Calculated properties

Y3Mg3Pt2Ag [P-62m] by r2SCAN => bulk modulus B0 81 GPa
ZrAgBa2Se5 [#36] by r²SCAN+rVV10 => Ag–Se nearest-neighbor distance 2.52 Å, Zr–Se nearest-neighbor distance 2.63 Å, Ba–Se nearest-neighbor distance 3.17 Å
La5C2Br9 [#62] by r²SCAN+rVV10 => formation energy -1.93 eV/atom
Ni2Hf6N [#12] by r2SCAN => Fermi-level DOS including spin-orbit effects 0.69 per eV per atom, spin-orbit-corrected cohesive energy E_coh 6.26 eV/atom